First-principles data

SrSeO3 (Pnma), (100) surface plane, d_slab = 12.5 Å
functional: vdW-DF-cx
VBM depth below vacuum: 5.35 eV

Ca4N2BrI (R-3m), (11-20) surface plane, d_slab = 5.6 Å
functional: rev-vdW-DF2
VBM depth below vacuum: 3.34 eV

GaAlTe3 (Cc), (010) surface plane, d_slab = 12.6 Å
functional: HSE06
VBM depth below vacuum: 5.43 eV

RbScS2 (R-3m), (11-20) surface plane, d_slab = 5.7 Å
functional: HISS
VBM depth below vacuum: 4.97 eV

Ba2MgBi2 (Cmc2_1), (100) surface plane, d_slab = 5.0 Å
functional: HSEsol
VBM depth below vacuum: 3.04 eV

ScTeI, 2D sheet
functional: LDA
VBM depth below vacuum: 5.47 eV

TiMoVO6 (P4_2nm), (100) surface plane, d_slab = 7.0 Å
functional: r²SCAN
VBM depth below vacuum: 5.89 eV

MgY2GeO6 (R-3), (11-20) surface plane, d_slab = 10.8 Å
functional: HSE06
VBM depth below vacuum: 7.23 eV

LaCuO3 (Pbcm), (100) surface plane, d_slab = 8.0 Å
functional: vdW-DF-C09
VBM depth below vacuum: 5.02 eV

Pb2O3, (001) surface slab, approximately 9 Å thick, with Sn on the outermost Pb sites
functional: SCAN+rVV10
VBM depth below vacuum: 5.65 eV

InGaP2 (Cm), (010) surface, 6.0 Å film
functional: r²SCAN+SOC
VBM depth below vacuum: 5.52 eV

In2Ga3AsSb4 (R3m), (11-20) surface plane, d_slab = 4.4 Å
functional: SOGGA
VBM depth below vacuum: 4.86 eV

RbAuSeS2 (C2/c), (100) surface plane, d_slab = 12.1 Å
functional: r²SCAN
remark: doubtful: the cells may differ in a second way, such as a distortion that only some of them made, so their differences needn't come from the stated change
VBM depth below vacuum: 5.03 eV

CaSn2S5 (Pmmn), sheet, 3 layers
functional: HSE06+D3(BJ)
VBM depth below vacuum: 7.01 eV

Ac2S2Te (P-3m1), (11-20) surface plane, d_slab = 7.3 Å
functional: PBEsol
VBM depth below vacuum: 4.03 eV

Zn5S2Te3 (I-4m2), (100) surface, 4.1 Å film
functional: HSE12s
VBM depth below vacuum: 5.68 eV

RaS2 (C2/c), (010) surface plane, d_slab = 4.8 Å
functional: PBEsol
VBM depth below vacuum: 5.03 eV

H2InPO5 (P-1), (100) surface plane, d_slab = 10.4 Å
functional: HISS
VBM depth below vacuum: 8.48 eV

In3GaTeSe3 (Pm), 2D sheet, 1 ML
functional: HSE06+D3(BJ)
remark: doubtful
VBM depth below vacuum: 6.14 eV

CoAsO4 (C2/m), 2D sheet, 1 ML
functional: r²SCAN+D3(BJ)
VBM depth below vacuum: 7.76 eV

Li3Ba2NbN4 (C2/c), (001) surface, 19.1 Å film
functional: r²SCAN+SOC
VBM depth below vacuum: 3.10 eV

In2Al3Sb5 (I-4m2), (100) surface plane, d_slab = 4.5 Å
functional: AM05
VBM depth below vacuum: 4.78 eV

Ca3InN3 (P63/m), (0001) surface, 10.0 Å film
functional: HSE06
VBM depth below vacuum: 4.49 eV

SnGeTe2 (Fdd2), (100) surface plane, d_slab = 10.8 Å
functional: HSE06
VBM depth below vacuum: 4.78 eV

CaLa2ZrO6 (R-3), (10-10) surface plane, d_slab = 3.4 Å
functional: r²SCAN+D3(BJ)-ATM
VBM depth below vacuum: 4.71 eV

WSTe, 2D sheet
functional: LDA
VBM depth below vacuum: 5.26 eV

KNaGe2As2 (P3m1), (11-20) surface plane, d_slab = 5.7 Å
functional: PBEsol+D3(BJ)
VBM depth below vacuum: 3.33 eV

CaAl2Te4 (P4/nbm), (100) surface plane, d_slab = 12.0 Å
functional: r²SCAN
VBM depth below vacuum: 5.90 eV

Cd3S2Te (Fdd2), (010) surface plane, d_slab = 6.4 Å
functional: HISS+SOC
VBM depth below vacuum: 6.48 eV

ZrTeS4 (C2/m), 2D sheet, 5 monolayers
functional: HSE06+D3
VBM depth below vacuum: 6.15 eV

MgCuInTe3 (Cm), (010) surface plane, d_slab = 4.4 Å
functional: HSE06
VBM depth below vacuum: 5.64 eV

Fr2HgF2Cl2 (I4/mmm), (100) surface, 5.0 Å film
functional: PBEsol
VBM depth below vacuum: 5.68 eV